- ZnAuYLa (space group P4mm), neutral interstitial Au (Au_i), 32-atom cell, chemical potentials of the pure elements: vdW-DF-cx (remark: doubtful: it includes the strain energy of another functional's geometry) defect formation energy 0.1 eV
- Cr23C6 (space group Fm-3m), Rh substituting for Cr (3-fold site), 1 in 23: DFT-r2SCAN density of states within about 0.4 eV of the Fermi level 0.815 states/eV per atom